Relaxed structures from a DFT study of Ca on Al's site next to O on N's site in AlN (P63mc)

They can include metastable forms and reference structures, such as a clean host or a free molecule. Learned potentials proposed many of the starting structures, and made any amorphous part.

A periodic cell (Al149CaN149O), relaxed in DD-r2SCAN (23.6% exact exchange):
300
Lattice="15.468 0 0 -7.734 13.3956 0 0 0 14.8518" pbc="T T T"
Al 3.093 1.786 -0.001
Al 6.187 1.784 -0.001
Al 12.374 1.786 0.001
Al -1.545 4.464 -0.001
Al 4.64 4.459 0.001
Al 0 7.144 0.001
Al 4.637 9.825 0.035
Al -6.182 12.506 0.001
Al -3.092 12.503 -0.001
Al -0.003 12.504 0.001
N 0.005 1.789 1.885
N 3.094 1.786 1.891
N 6.185 1.786 1.891
N 9.276 1.787 1.885
N 12.374 1.784 1.892
N -1.545 4.464 1.89
N 1.547 4.459 1.885
N 4.642 4.461 1.894
N 7.737 4.453 1.885
N 10.83 4.462 1.889
N -3.09 7.144 1.889
N 0.001 7.145 1.892
N 3.092 7.12 1.862
N 6.2 7.117 1.878
N 9.289 7.139 1.889
N -4.629 9.826 1.885
N -1.551 9.827 1.885
N 1.526 9.835 1.861
N 7.763 9.826 1.878
N -6.183 12.503 1.894
N -3.095 12.504 1.891
N -0.006 12.506 1.891
N 3.073 12.514 1.861
N 6.207 12.516 1.862
N 4.659 9.812 1.983
Al 6.248 8.895 2.374
Al 1.546 0.896 2.474
Al 4.64 0.893 2.474
Al 7.733 0.893 2.475
Al 10.821 0.896 2.478
Al 13.927 0.9 2.476
Al 0.001 3.571 2.475
Al 3.091 3.571 2.474
Al 6.188 3.568 2.474
Al 9.285 3.565 2.473
Al 12.377 3.57 2.476
Al -1.543 6.249 2.476
Al 1.543 6.242 2.476
Al 4.633 6.249 2.46
Al 7.754 6.229 2.463
Al 10.839 6.244 2.473
Al -3.086 8.93 2.473
Al -0.006 8.934 2.478
Al 3.033 8.899 2.465
Al 9.31 8.924 2.463
Al -4.637 11.61 2.474
Al -1.548 11.61 2.475
Al 1.545 11.61 2.471
Al 7.732 11.616 2.46
Al 4.637 11.677 2.465
O 6.505 8.747 4.23
N 2.855 8.797 4.283
N 4.637 11.883 4.283
N 1.547 0.89 4.367
N 4.637 0.895 4.365
N 7.726 0.898 4.368
N 10.799 0.944 4.366
N 13.949 0.943 4.365
N 0.001 3.571 4.365
N 3.096 3.573 4.367
N 6.186 3.577 4.367
N 9.282 3.576 4.364
N 12.377 3.577 4.366
N -1.55 6.246 4.366
N 1.517 6.202 4.365
N 7.772 6.216 4.356
N 10.841 6.243 4.363
N 4.652 6.283 4.361
N -3.096 8.927 4.364
N -0.058 8.929 4.366
N 9.331 8.915 4.356
N -4.645 11.608 4.367
N -1.556 11.614 4.368
N 1.543 11.612 4.367
N 7.712 11.584 4.361
Al 12.373 1.791 4.945
Al -1.545 4.464 4.95
Al 4.638 4.471 4.948
Al 10.833 4.46 4.95
Al -3.087 7.142 4.95
Al -0.005 7.143 4.945
Al 3.035 7.119 4.949
Al 6.246 7.055 4.946
Al 9.308 7.128 4.949
Al 1.495 9.807 4.947
Ca 4.687 9.796 4.882
Al 7.84 9.817 4.946
Al -6.193 12.501 4.948
Al 3.082 12.555 4.947
Al 6.18 12.565 4.949
Al 0.01 1.802 4.957
Al 3.095 1.785 4.951
Al 6.181 1.787 4.951
Al 9.267 1.8 4.956
Al 1.538 4.448 4.957
Al 7.745 4.443 4.954
Al -4.616 9.824 4.954
Al -1.566 9.828 4.956
Al -3.097 12.507 4.951
Al -0.003 12.504 4.95
N 0.003 1.788 6.848
N 3.092 1.787 6.842
N 6.182 1.79 6.842
N 9.272 1.793 6.847
N 12.373 1.787 6.842
N -1.546 4.465 6.842
N 1.546 4.461 6.848
N 4.641 4.476 6.839
N 7.731 4.469 6.843
N 10.826 4.465 6.842
N -3.095 7.145 6.842
N -0.002 7.145 6.842
N 3.087 7.144 6.846
N 9.283 7.143 6.839
N 6.193 7.165 6.817
N -4.645 9.823 6.843
N -1.557 9.827 6.847
N 1.538 9.824 6.849
N 7.719 9.807 6.817
N -6.197 12.496 6.839
N -3.1 12.505 6.842
N -0.005 12.505 6.844
N 3.089 12.51 6.848
N 6.184 12.508 6.846
N 4.641 9.823 7.106
Al 1.545 0.892 7.426
Al 4.638 0.894 7.427
Al 7.73 0.894 7.427
Al 10.823 0.897 7.429
Al 13.92 0.897 7.43
Al -0.001 3.573 7.431
Al 3.093 3.574 7.426
Al 6.184 3.575 7.426
Al 9.28 3.574 7.431
Al 12.375 3.571 7.425
Al 1.543 6.25 7.43
Al 10.831 6.249 7.427
Al -1.546 6.251 7.425
Al 4.635 6.264 7.425
Al 7.738 6.253 7.43
Al -3.096 8.929 7.431
Al -0.006 8.932 7.429
Al 9.281 8.926 7.43
Al -4.644 11.611 7.426
Al -1.55 11.612 7.427
Al 1.547 11.609 7.427
Al 7.72 11.607 7.425
Al 3.078 8.93 7.477
Al 6.187 8.93 7.505
Al 4.633 11.623 7.477
N 1.547 0.891 9.316
N 4.638 0.894 9.317
N 7.73 0.896 9.317
N 10.823 0.9 9.321
N 13.923 0.897 9.322
N -0.001 3.573 9.32
N 3.095 3.573 9.316
N 6.186 3.574 9.316
N 9.279 3.576 9.319
N 12.373 3.574 9.316
N 1.544 6.247 9.322
N -1.549 6.251 9.316
N 4.645 6.258 9.32
N 7.732 6.251 9.318
N 10.826 6.252 9.317
N -3.098 8.93 9.319
N -0.009 8.931 9.321
N 9.28 8.932 9.318
N -4.643 11.61 9.316
N -1.551 11.611 9.317
N 1.544 11.611 9.325
N 7.73 11.602 9.32
N 3.063 8.915 9.366
N 6.217 8.913 9.376
N 4.638 11.643 9.366
Al 0.001 1.788 9.902
Al 3.093 1.786 9.901
Al 6.185 1.787 9.901
Al 9.277 1.789 9.901
Al 12.373 1.788 9.901
Al -1.548 4.466 9.901
Al 1.545 4.463 9.902
Al 4.64 4.467 9.9
Al 7.733 4.463 9.902
Al 10.828 4.465 9.901
Al -3.093 7.144 9.901
Al -0.002 7.144 9.901
Al 3.087 7.138 9.919
Al 6.191 7.136 9.932
Al 9.281 7.144 9.903
Al -4.64 9.825 9.902
Al -1.551 9.825 9.901
Al 1.534 9.825 9.918
Al 4.635 9.826 9.868
Al 7.743 9.824 9.932
Al -6.189 12.502 9.9
Al -3.096 12.504 9.901
Al -0.003 12.504 9.9
Al 3.086 12.513 9.918
Al 6.189 12.511 9.919
N 0.002 1.787 11.791
N 3.093 1.786 11.791
N 6.185 1.787 11.791
N 9.278 1.788 11.791
N 12.374 1.788 11.79
N -1.547 4.465 11.792
N 1.547 4.463 11.791
N 4.64 4.463 11.79
N 7.734 4.464 11.792
N 10.828 4.465 11.792
N -3.093 7.144 11.792
N -0.002 7.143 11.79
N 3.094 7.138 11.809
N 6.189 7.138 11.818
N 9.282 7.143 11.793
N -4.64 9.824 11.792
N -1.55 9.825 11.791
N 1.541 9.825 11.807
N 4.642 9.822 11.787
N 7.74 9.824 11.818
N -6.186 12.503 11.79
N -3.096 12.504 11.791
N -0.006 12.506 11.789
N 3.089 12.507 11.807
N 6.192 12.505 11.809
Al 1.547 0.894 12.375
Al 4.639 0.893 12.376
Al 7.732 0.893 12.375
Al 10.826 0.898 12.376
Al 13.921 0.898 12.376
Al 0 3.572 12.375
Al 3.093 3.571 12.375
Al 6.186 3.571 12.375
Al 9.282 3.571 12.374
Al 12.375 3.572 12.376
Al 1.542 6.248 12.376
Al 4.638 6.244 12.382
Al 7.74 6.246 12.381
Al 10.831 6.249 12.376
Al -1.546 6.25 12.376
Al -3.092 8.93 12.374
Al -0.005 8.928 12.376
Al 3.097 8.934 12.376
Al 6.18 8.934 12.383
Al 9.288 8.927 12.381
Al -4.64 11.611 12.375
Al -1.548 11.611 12.375
Al 1.539 11.614 12.376
Al 4.639 11.604 12.376
Al 7.739 11.615 12.382
N 1.548 0.893 14.266
N 4.64 0.893 14.267
N 7.732 0.894 14.265
N 10.828 0.899 14.262
N 13.921 0.899 14.262
N 0 3.572 14.264
N 3.094 3.571 14.266
N 6.187 3.57 14.267
N 9.283 3.571 14.264
N 12.376 3.572 14.267
N -1.546 6.25 14.267
N 1.541 6.248 14.262
N 4.642 6.242 14.267
N 7.743 6.245 14.269
N 10.832 6.248 14.266
N -3.091 8.928 14.264
N -0.006 8.926 14.262
N 3.1 8.934 14.28
N 6.186 8.931 14.294
N 9.291 8.925 14.269
N -4.639 11.61 14.267
N -1.549 11.61 14.265
N 1.538 11.614 14.258
N 4.64 11.602 14.28
N 7.742 11.612 14.267
Al 0.001 1.788 14.849
Al 9.28 1.785 14.849
Al 1.545 4.463 14.849
Al 7.737 4.456 14.848
Al 10.83 4.462 14.85
Al -3.089 7.143 14.85
Al 3.09 7.136 14.838
Al 6.19 7.127 14.834
Al 9.289 7.139 14.849
Al -4.631 9.825 14.848
Al -1.546 9.824 14.849
Al 1.537 9.829 14.837
Al 7.75 9.829 14.834
Al 3.084 12.508 14.837
Al 6.192 12.509 14.838

A periodic cell (Al149CaN149O, charge +1, net moment 1 μB), relaxed in r2SCAN:
300
Lattice="15.5355 0 0 -7.7677 13.4541 0 0 0 14.9367" pbc="T T T"
Al 3.109 1.794 -0.001
Al 6.213 1.793 -0.001
Al 4.66 4.477 0
Al -0.001 7.174 -0.001
Al 4.658 9.862 0.025
Al -6.205 12.561 -0.001
Al -0.007 12.559 -0.001
N 0.008 1.8 1.894
N 3.108 1.793 1.9
N 6.212 1.793 1.9
N 9.314 1.798 1.894
N 12.429 1.795 1.898
N -1.552 4.484 1.898
N 1.555 4.479 1.894
N 4.662 4.48 1.903
N 7.769 4.476 1.895
N 10.876 4.482 1.898
N -3.104 7.175 1.898
N 0.002 7.176 1.901
N 3.106 7.152 1.875
N 6.223 7.153 1.892
N 9.327 7.171 1.899
N -4.651 9.868 1.894
N -1.557 9.869 1.894
N 1.535 9.877 1.877
N 7.793 9.87 1.893
N -6.21 12.558 1.904
N -3.108 12.558 1.9
N -0.006 12.56 1.902
N 3.081 12.576 1.868
N 6.241 12.579 1.867
N 4.678 9.866 2.013
Al 6.279 8.93 2.395
Al 4.66 11.735 2.375
Al 1.557 0.9 2.485
Al 4.661 0.896 2.487
Al 7.764 0.898 2.487
Al 10.866 0.914 2.473
Al 13.991 0.917 2.472
Al 0.003 3.591 2.484
Al 3.106 3.585 2.487
Al 6.215 3.583 2.487
Al 9.324 3.587 2.484
Al 12.431 3.592 2.486
Al -1.551 6.278 2.488
Al 1.548 6.268 2.489
Al 4.654 6.272 2.477
Al 7.786 6.258 2.479
Al 10.885 6.274 2.486
Al 3.041 8.931 2.471
Al -3.101 8.967 2.486
Al -0.012 8.969 2.489
Al 9.351 8.961 2.477
Al -4.654 11.659 2.486
Al -1.557 11.659 2.487
Al 1.544 11.66 2.479
Al 7.774 11.666 2.468
N 2.884 8.839 4.315
O 6.492 8.809 4.272
N 4.66 12.059 4.264
N 1.551 0.89 4.39
N 4.658 0.895 4.388
N 7.764 0.897 4.391
N 10.858 0.943 4.379
N 14 0.944 4.378
N -0.002 3.586 4.386
N 3.109 3.586 4.39
N 6.214 3.589 4.39
N 9.325 3.59 4.386
N 12.43 3.594 4.387
N 1.528 6.235 4.387
N -1.557 6.274 4.388
N 4.67 6.304 4.385
N 7.798 6.25 4.381
N 10.886 6.272 4.386
N -3.11 8.964 4.386
N -0.052 8.965 4.387
N 9.363 8.954 4.38
N 7.74 11.631 4.384
N -4.665 11.655 4.389
N -1.561 11.66 4.39
N 1.555 11.656 4.39
Ca 4.676 9.929 4.86
Al 0.021 1.815 4.988
Al 3.111 1.791 4.98
Al 6.208 1.793 4.98
Al 9.298 1.814 4.986
Al 12.428 1.814 4.981
Al -1.552 4.487 4.979
Al 1.549 4.468 4.986
Al 4.66 4.484 4.978
Al 7.775 4.466 4.982
Al 10.879 4.484 4.98
Al 3.061 7.14 4.987
Al 6.261 7.09 4.982
Al -3.102 7.173 4.979
Al -0.007 7.17 4.976
Al 9.345 7.159 4.979
Al 1.493 9.844 4.987
Al -4.638 9.864 4.983
Al -1.574 9.867 4.985
Al 7.871 9.854 4.985
Al -6.207 12.554 4.979
Al -3.11 12.559 4.98
Al -0.015 12.556 4.981
Al 3.024 12.642 5.011
Al 6.282 12.65 5.013
N 0 1.792 6.883
N 3.105 1.792 6.878
N 6.211 1.795 6.878
N 9.318 1.796 6.882
N 12.427 1.792 6.88
N -1.553 4.482 6.879
N 1.553 4.479 6.884
N 4.662 4.492 6.876
N 7.766 4.487 6.88
N 10.874 4.483 6.879
N -3.108 7.175 6.879
N -0.001 7.174 6.879
N 3.103 7.174 6.886
N 6.218 7.194 6.859
N 9.323 7.173 6.877
N -4.666 9.864 6.88
N -1.561 9.867 6.884
N 1.546 9.865 6.887
N 7.754 9.852 6.859
N -6.225 12.549 6.876
N -3.112 12.557 6.878
N -0.001 12.556 6.88
N 3.104 12.56 6.889
N 6.211 12.559 6.888
N 4.662 9.874 7.087
Al 1.554 0.894 7.472
Al 4.659 0.896 7.47
Al 7.763 0.897 7.472
Al 10.872 0.906 7.485
Al 13.981 0.906 7.486
Al -0.001 3.589 7.476
Al 3.107 3.588 7.47
Al 6.212 3.588 7.47
Al 9.321 3.591 7.475
Al 12.429 3.59 7.471
Al -1.554 6.278 7.469
Al 1.549 6.275 7.476
Al 4.656 6.286 7.472
Al 7.772 6.279 7.475
Al 10.879 6.276 7.472
Al -3.109 8.966 7.474
Al -0.007 8.967 7.476
Al 3.098 8.967 7.511
Al 6.209 8.969 7.533
Al 9.324 8.962 7.476
Al -4.662 11.658 7.471
Al -1.558 11.66 7.472
Al 1.546 11.654 7.484
Al 4.655 11.668 7.535
Al 7.763 11.652 7.481
N 1.553 0.894 9.368
N 4.659 0.896 9.368
N 7.765 0.898 9.369
N 10.872 0.901 9.378
N 13.983 0.898 9.379
N -0.001 3.587 9.371
N 3.108 3.587 9.368
N 6.213 3.588 9.368
N 9.32 3.589 9.37
N 12.428 3.587 9.369
N -1.555 6.277 9.368
N 1.552 6.275 9.374
N 4.665 6.284 9.373
N 7.765 6.278 9.37
N 10.873 6.278 9.369
N -3.111 8.968 9.371
N -0.006 8.969 9.374
N 3.086 8.959 9.41
N 6.235 8.957 9.417
N 9.319 8.97 9.371
N -4.663 11.66 9.368
N -1.556 11.661 9.369
N 1.554 11.661 9.382
N 4.659 11.687 9.421
N 7.763 11.653 9.377
Al 4.656 9.866 9.948
Al 0.004 1.796 9.962
Al 3.108 1.793 9.958
Al 6.211 1.794 9.959
Al 9.315 1.797 9.962
Al 12.427 1.797 9.965
Al -1.554 4.485 9.959
Al 1.554 4.482 9.96
Al 4.661 4.484 9.958
Al 7.766 4.483 9.96
Al 10.875 4.485 9.96
Al -3.107 7.174 9.959
Al -0.002 7.174 9.96
Al 3.102 7.17 9.975
Al 6.217 7.168 9.985
Al 9.322 7.174 9.961
Al -4.66 9.867 9.96
Al -1.558 9.867 9.96
Al 1.544 9.864 9.977
Al 7.775 9.863 9.988
Al -6.213 12.557 9.961
Al -3.109 12.558 9.959
Al -0.005 12.559 9.961
Al 3.099 12.565 9.985
Al 6.217 12.564 9.986
N 0.003 1.795 11.859
N 3.107 1.793 11.857
N 6.212 1.794 11.857
N 9.318 1.795 11.859
N 12.428 1.796 11.86
N -1.553 4.485 11.858
N 1.555 4.483 11.858
N 4.661 4.483 11.857
N 7.767 4.484 11.858
N 10.875 4.485 11.858
N -3.107 7.175 11.858
N -0.001 7.174 11.858
N 3.108 7.172 11.875
N 6.216 7.172 11.882
N 9.322 7.174 11.86
N -4.661 9.866 11.859
N -1.556 9.867 11.858
N 1.55 9.867 11.875
N 4.662 9.866 11.868
N 7.771 9.866 11.884
N -6.212 12.558 11.858
N -3.109 12.558 11.858
N -0.005 12.559 11.858
N 3.104 12.56 11.882
N 6.218 12.559 11.883
Al 1.556 0.898 12.447
Al 4.66 0.897 12.447
Al 7.764 0.898 12.447
Al 10.872 0.906 12.448
Al 13.984 0.906 12.447
Al 0.001 3.59 12.446
Al 3.107 3.586 12.446
Al 6.213 3.586 12.446
Al 9.321 3.589 12.445
Al 12.429 3.591 12.447
Al -1.553 6.278 12.447
Al 1.549 6.275 12.447
Al 10.878 6.277 12.446
Al -3.106 8.968 12.445
Al -0.006 8.966 12.448
Al -4.658 11.66 12.447
Al -1.556 11.66 12.447
Al 1.543 11.662 12.448
Al 4.659 6.271 12.452
Al 7.773 6.274 12.451
Al 3.109 8.97 12.453
Al 6.21 8.97 12.459
Al 9.329 8.965 12.452
Al 4.659 11.655 12.455
Al 7.777 11.663 12.453
N 1.556 0.897 14.347
N 4.66 0.897 14.347
N 7.766 0.898 14.347
N 10.874 0.907 14.344
N 13.984 0.908 14.344
N 0.001 3.59 14.344
N 3.108 3.586 14.346
N 6.214 3.586 14.347
N 9.323 3.589 14.345
N 12.43 3.591 14.347
N -1.553 6.278 14.347
N 1.549 6.276 14.343
N 4.663 6.27 14.348
N 7.775 6.274 14.35
N 10.878 6.277 14.346
N -3.105 8.967 14.344
N -0.005 8.966 14.344
N -4.659 11.66 14.347
N -1.555 11.66 14.347
N 1.544 11.663 14.342
N 7.778 11.662 14.349
N 3.113 8.972 14.369
N 6.213 8.97 14.381
N 9.33 8.965 14.35
N 4.661 11.655 14.378
Al 0.006 1.8 14.93
Al 9.316 1.798 14.931
Al 12.428 1.801 14.931
Al -1.552 4.486 14.934
Al 1.554 4.483 14.933
Al 7.769 4.478 14.932
Al 10.876 4.484 14.933
Al -3.104 7.175 14.934
Al 3.104 7.163 14.923
Al 6.217 7.156 14.921
Al 9.329 7.17 14.933
Al -4.651 9.867 14.932
Al -1.555 9.866 14.933
Al 1.541 9.87 14.923
Al 7.786 9.87 14.921
Al -3.106 12.558 14.935
Al 3.088 12.569 14.908
Al 6.23 12.571 14.907

A periodic cell (Al149CaN149O), relaxed in r2SCAN:
300
Lattice="15.5355 0 0 -7.7677 13.4541 0 0 0 14.9367" pbc="T T T"
Al 3.107 1.794 0
Al 6.214 1.792 0
Al 9.321 1.792 -0.001
Al 12.428 1.794 0.002
Al -1.552 4.484 0
Al 4.66 4.478 0.002
Al 10.878 4.481 -0.001
Al -3.103 7.174 -0.001
Al 0 7.175 0.002
Al -1.553 9.867 -0.001
Al 4.657 9.868 0.035
Al -6.209 12.561 0.002
Al -3.106 12.558 0
Al -0.003 12.558 0.002
N 0.005 1.797 1.895
N 3.107 1.793 1.901
N 6.212 1.794 1.9
N 9.316 1.795 1.895
N 12.428 1.792 1.902
N -1.552 4.483 1.9
N 1.553 4.478 1.895
N 4.662 4.481 1.904
N 7.771 4.473 1.895
N 10.877 4.481 1.899
N 6.226 7.149 1.888
N -3.103 7.175 1.899
N 0.001 7.176 1.902
N 3.105 7.151 1.873
N 9.33 7.17 1.899
N -4.649 9.869 1.895
N -1.557 9.87 1.895
N 1.533 9.878 1.872
N 7.797 9.869 1.888
N -6.21 12.558 1.904
N -3.108 12.559 1.9
N -0.006 12.56 1.901
N 3.087 12.569 1.872
N 6.234 12.571 1.873
N 4.678 9.856 1.991
Al 6.274 8.934 2.388
Al 1.553 0.9 2.489
Al 4.66 0.897 2.489
Al 7.767 0.897 2.491
Al 10.869 0.9 2.493
Al 13.988 0.904 2.491
Al 0.001 3.587 2.49
Al 3.104 3.586 2.489
Al 6.215 3.584 2.489
Al 9.326 3.581 2.488
Al 12.431 3.585 2.491
Al -1.55 6.277 2.491
Al 1.55 6.27 2.491
Al 4.653 6.276 2.475
Al 7.787 6.257 2.478
Al 10.886 6.272 2.488
Al 3.047 8.938 2.48
Al -3.099 8.969 2.488
Al -0.006 8.973 2.493
Al 9.35 8.963 2.478
Al -4.657 11.661 2.489
Al -1.555 11.661 2.491
Al 1.552 11.661 2.487
Al 4.658 11.727 2.48
Al 7.766 11.667 2.475
N 2.869 8.837 4.307
O 6.532 8.786 4.254
N 4.657 11.932 4.307
N 1.554 0.894 4.391
N 4.657 0.898 4.389
N 7.76 0.902 4.392
N 10.847 0.947 4.39
N 14.009 0.946 4.389
N 0.001 3.587 4.389
N 3.11 3.589 4.391
N 6.213 3.592 4.391
N 9.323 3.591 4.388
N 12.431 3.593 4.39
N 1.524 6.23 4.389
N 7.806 6.243 4.38
N -1.557 6.274 4.39
N 4.671 6.309 4.385
N 10.888 6.271 4.387
N -3.109 8.966 4.388
N -0.058 8.968 4.39
N 9.371 8.954 4.38
N 7.746 11.635 4.385
N -4.665 11.659 4.391
N -1.562 11.664 4.392
N 1.549 11.662 4.391
Ca 4.706 9.84 4.914
Al 0.01 1.809 4.986
Al 3.108 1.793 4.98
Al 6.208 1.794 4.98
Al 9.307 1.807 4.985
Al 12.427 1.799 4.975
Al -1.551 4.483 4.979
Al 1.545 4.468 4.986
Al 4.659 4.49 4.977
Al 7.779 4.463 4.983
Al 10.88 4.479 4.979
Al 6.272 7.085 4.976
Al -3.1 7.173 4.979
Al -0.005 7.174 4.975
Al 3.05 7.151 4.978
Al 9.348 7.16 4.978
Al -4.636 9.867 4.983
Al -1.572 9.871 4.985
Al 1.502 9.85 4.976
Al 7.874 9.861 4.976
Al -6.22 12.556 4.977
Al -3.111 12.562 4.98
Al -0.003 12.558 4.98
Al 3.095 12.609 4.976
Al 6.207 12.619 4.978
N 0.003 1.796 6.886
N 3.105 1.795 6.88
N 6.209 1.798 6.88
N 9.313 1.8 6.885
N 12.427 1.795 6.88
N -1.553 4.484 6.88
N 1.553 4.481 6.886
N 4.661 4.495 6.877
N 7.765 4.488 6.881
N 10.873 4.485 6.88
N -3.108 7.176 6.88
N -0.002 7.176 6.88
N 3.101 7.175 6.884
N 6.22 7.196 6.856
N 9.323 7.174 6.877
N -4.665 9.866 6.881
N -1.563 9.87 6.885
N 1.545 9.867 6.886
N 7.753 9.851 6.856
N -6.223 12.551 6.877
N -3.113 12.559 6.88
N -0.005 12.56 6.882
N 3.102 12.564 6.886
N 6.211 12.562 6.884
N 4.661 9.866 7.144
Al 1.551 0.896 7.47
Al 4.658 0.898 7.47
Al 7.764 0.898 7.47
Al 10.87 0.901 7.472
Al 13.981 0.901 7.474
Al -0.001 3.588 7.475
Al 3.107 3.59 7.47
Al 6.211 3.59 7.47
Al 9.321 3.59 7.474
Al 12.429 3.587 7.468
Al -1.553 6.278 7.468
Al 1.549 6.277 7.474
Al 4.655 6.291 7.468
Al 7.772 6.28 7.473
Al 10.879 6.276 7.471
Al -3.109 8.968 7.474
Al -0.006 8.971 7.472
Al 3.092 8.969 7.519
Al 6.213 8.97 7.546
Al 9.322 8.965 7.473
Al -4.664 11.661 7.47
Al -1.557 11.663 7.47
Al 1.554 11.66 7.471
Al 4.653 11.673 7.519
Al 7.754 11.659 7.468
N 1.553 0.895 9.369
N 4.659 0.898 9.369
N 7.764 0.899 9.37
N 10.87 0.904 9.373
N 13.984 0.901 9.374
N -0.001 3.588 9.372
N 3.108 3.588 9.369
N 6.213 3.589 9.368
N 9.32 3.591 9.371
N 12.428 3.589 9.368
N -1.556 6.278 9.368
N 1.551 6.274 9.374
N 4.665 6.285 9.372
N 7.766 6.278 9.37
N 10.873 6.279 9.369
N -3.111 8.968 9.371
N -0.009 8.97 9.373
N 3.077 8.954 9.418
N 6.244 8.952 9.427
N 9.321 8.971 9.37
N -4.663 11.66 9.368
N -1.558 11.662 9.37
N 1.551 11.661 9.377
N 4.658 11.694 9.418
N 7.764 11.653 9.372
Al 4.655 9.869 9.925
Al 0.001 1.796 9.959
Al 3.106 1.794 9.958
Al 6.212 1.794 9.958
Al 9.317 1.796 9.958
Al 12.427 1.795 9.958
Al -1.555 4.485 9.959
Al 1.552 4.483 9.959
Al 4.66 4.486 9.957
Al 7.767 4.483 9.959
Al 10.875 4.484 9.959
Al -3.107 7.175 9.959
Al -0.002 7.176 9.958
Al 3.101 7.17 9.976
Al 6.218 7.167 9.988
Al 9.322 7.175 9.96
Al -4.66 9.868 9.959
Al -1.558 9.868 9.958
Al 1.541 9.867 9.976
Al 7.777 9.867 9.988
Al -6.216 12.556 9.957
Al -3.109 12.559 9.958
Al -0.003 12.559 9.957
Al 3.1 12.567 9.976
Al 6.216 12.565 9.976
N 0.002 1.795 11.858
N 3.107 1.794 11.858
N 6.212 1.795 11.858
N 9.318 1.795 11.857
N 12.428 1.796 11.857
N -1.554 4.485 11.858
N 1.554 4.482 11.858
N 4.66 4.482 11.856
N 7.767 4.484 11.859
N 10.875 4.484 11.858
N -3.107 7.175 11.858
N -0.002 7.174 11.857
N 3.107 7.17 11.875
N 6.216 7.17 11.883
N 9.323 7.174 11.859
N -4.66 9.867 11.859
N -1.556 9.868 11.857
N 1.547 9.868 11.874
N 4.662 9.865 11.854
N 7.773 9.867 11.883
N -6.213 12.558 11.856
N -3.109 12.558 11.858
N -0.006 12.56 11.856
N 3.102 12.561 11.874
N 6.219 12.56 11.875
Al 1.554 0.898 12.447
Al 4.66 0.897 12.447
Al 7.766 0.897 12.447
Al 10.874 0.902 12.448
Al 13.982 0.902 12.448
Al 0 3.588 12.446
Al 3.106 3.587 12.447
Al 6.213 3.586 12.447
Al 9.322 3.586 12.446
Al 12.429 3.587 12.448
Al -1.553 6.278 12.448
Al 1.549 6.276 12.448
Al 10.878 6.276 12.447
Al -3.106 8.969 12.446
Al -0.005 8.968 12.448
Al 3.111 8.973 12.447
Al -4.66 11.661 12.447
Al -1.555 11.661 12.447
Al 1.546 11.664 12.448
Al 4.659 11.654 12.447
Al 4.658 6.271 12.453
Al 7.773 6.274 12.452
Al 6.207 8.973 12.454
Al 9.328 8.966 12.452
Al 7.773 11.665 12.453
N 1.555 0.897 14.347
N 4.66 0.897 14.348
N 7.766 0.898 14.346
N 10.875 0.903 14.343
N 13.982 0.903 14.343
N 0 3.588 14.345
N 3.107 3.586 14.347
N 6.214 3.586 14.347
N 9.324 3.586 14.345
N 12.43 3.587 14.348
N -1.553 6.277 14.348
N 1.548 6.275 14.343
N 4.662 6.27 14.347
N 7.777 6.272 14.35
N 10.879 6.276 14.347
N -3.105 8.967 14.344
N -0.005 8.965 14.343
N 9.331 8.964 14.35
N -4.659 11.661 14.347
N -1.555 11.661 14.346
N 1.545 11.665 14.339
N 7.776 11.663 14.347
N 3.113 8.973 14.36
N 6.213 8.97 14.374
N 4.661 11.653 14.36
Al 0.001 1.795 14.935
Al 1.552 4.483 14.935
Al 7.771 4.476 14.933
Al 3.104 7.167 14.924
Al 6.217 7.159 14.92
Al 9.33 7.17 14.935
Al -4.652 9.868 14.933
Al 1.544 9.872 14.923
Al 7.784 9.872 14.92
Al 3.097 12.562 14.923
Al 6.219 12.564 14.924
